Computed values

| Compound | Symmetry | System | Functional | Surface energy σ [J/m^2] |
|---|---|---|---|---|
| (10-10)-oriented In3Ga4Ge2 surface | #189 | 6.3 Å thick | SevenNet-l3i5 (machine-learned potential) | 0.3 |